Simulation summary

ωB97M-V/SMD//B3LYP-D4 gives the first intermediate in the aqueous oxidation of the Si-Ge bond of Si(OH)3-GeH3 (a cluster model of SiGe) by H2O2 with F⁻ (3 further explicit waters, etchant at 1 mol/L, its parts already together, multistep oxidation; at this point: adduct) a Si-Ge Wiberg bond order (bond to the leaving group) of 0.82, an intrinsic atomic orbital charge on the central Si of 1.61 e, an intrinsic atomic orbital charge on the leaving Ge of 0.08 e and a Si-F Wiberg bond order (new bond) of 0.44. ωB97M-V/SMD//B3LYP-D4 gives the first saddle point along the reaction coordinate for Si–Ge cleavage by NH₂O⁻ in water (SiGe modeled as a SiH₃-GeH₃ cluster) (3 further explicit waters, etchant at 1 mol/L, associative path; at this point: Si-O forms) a Si-Ge Wiberg bond order (bond to the leaving group) of 1, an intrinsic atomic orbital charge on the central Si of 0.43 e and an intrinsic atomic orbital charge on the leaving Ge of 0.21 e. ωB97M-V/SMD//B3LYP-D4 gives the first transition state in the aqueous oxidation of the Si-Ge bond of SiH3-GeH3 (a cluster model of SiGe) by H2O2 with NH3 (3 further explicit waters, etchant at 1 mol/L, its parts already together, multistep oxidation; at this point: Si-O forms) a Si-Ge Wiberg bond order (bond to the leaving group) of 0.97, an intrinsic atomic orbital charge on the central Si of 0.49 e, an intrinsic atomic orbital charge on the leaving Ge of 0.19 e and a Si-O Wiberg bond order (forming bond) of 0.16. ωB97M-V/SMD//B3LYP-D4 predicts that the second saddle point on the aqueous HO₂⁻ oxidation pathway of the Si-Ge bond of SiF₃-Ge(SiH₃)₃, a cluster model of SiGe (3 further explicit waters, etchant at 1 mol/L, multistep oxidation; at this point: Ge-O forms, Si-Ge breaks, O-O breaks and H transfer) has a Si-Ge Wiberg bond order (bond to the leaving group) of 0.54, an intrinsic atomic orbital charge on the central Si of 1.84 e and an intrinsic atomic orbital charge on the leaving Ge of -0.33 e. ωB97M-V/SMD//B3LYP-D4 predicts that the first transition state in the aqueous oxidation of the Si-Ge bond of Si(OH)3-GeH3 (a cluster model of SiGe) by H2O2 with HF (3 further explicit waters, etchant at 1 mol/L, its parts already together, multistep oxidation; at this point: Si-O forms and H transfer) has a Si-Ge Wiberg bond order (bond to the leaving group) of 0.86, an intrinsic atomic orbital charge on the central Si of 1.54 e, an intrinsic atomic orbital charge on the leaving Ge of 0.13 e and a Si-O Wiberg bond order (forming bond) of 0.31. ωB97M-V/SMD//B3LYP-D4 gives the first intermediate in the aqueous cleavage of the Si-Ge bond of Si(GeH3)3-GeH3 (a cluster model of SiGe) by OH⁻ with N(CH3)4⁺ (3 further explicit waters, etchant at 1 mol/L, its parts already together, associative path; at this point: adduct) a Si-Ge Wiberg bond order (bond to the leaving group) of 0.96, an intrinsic atomic orbital charge on the central Si of 0.47 e, an intrinsic atomic orbital charge on the leaving Ge of 0.20 e and a Si-O Wiberg bond order (new bond) of 0.51. ωB97M-V/SMD//B3LYP-D4 gives the second transition state in the aqueous cleavage of the Si-Ge bond of SiH(GeH3)(OH)-GeH3 (a cluster model of SiGe) by water (helped by NH3) (3 further explicit waters, etchant at 1 mol/L, associative path; at this point: Si-Ge breaks) a Si-Ge Wiberg bond order (bond to the leaving group) of 0.29, an intrinsic atomic orbital charge on the central Si of 1.16 e and an intrinsic atomic orbital charge on the leaving Ge of -0.31 e. ωB97M-V/SMD//B3LYP-D4 gives the third transition state in the aqueous cleavage of the Si-Ge bond of SiH-Ge at a corner of a ten-atom cage cut from silicon and capped with H, as on a (111) face, with Si elsewhere (a cluster model of SiGe) by HF2⁻ (3 further explicit waters, etchant at 1 mol/L, associative path; at this point: H transfer) a Si-Ge Wiberg bond order (bond to the leaving group) of 0.05, an intrinsic atomic orbital charge on the central Si of 0.71 e and an intrinsic atomic orbital charge on the leaving Ge of -0.12 e. ωB97M-V/SMD//B3LYP-D4 predicts that the first transition state in the aqueous cleavage of the Si-Ge bond of SiH2(GeH3)-GeH3 (a cluster model of SiGe) by F⁻ (4 further explicit waters, etchant at 1 mol/L, associative path; at this point: Si-F forms) has a Si-Ge Wiberg bond order (bond to the leaving group) of 0.88, an intrinsic atomic orbital charge on the central Si of 0.46 e, an intrinsic atomic orbital charge on the leaving Ge of 0.10 e and a Si-F Wiberg bond order (forming bond) of 0.16. ωB97M-V/SMD//B3LYP-D4 gives the first intermediate in the cleavage of the Si–Ge bond of the SiGe cluster model Si(GeH₃)₂(OH)-GeH₃ by NH₂O⁻ in water (3 further explicit waters, etchant at 1 mol/L, associative path; at this point: adduct) a Si-Ge Wiberg bond order (bond to the leaving group) of 0.67, an intrinsic atomic orbital charge on the central Si of 0.87 e and an intrinsic atomic orbital charge on the leaving Ge of -0.06 e.